cubic LiScC (F4̄3m), uniaxially strained by +2% along [111] by PET-OMat-S (machine-learned potential) -> strain energy 1.649 meV atom⁻¹, uniaxial stress (+ tensile, − compressive) 2.206 GPa
Cu2CdSiSeTe3 (Cm), -1% uniaxial strain along [100] by HISS -> calculated electronic band gap 1.72 eV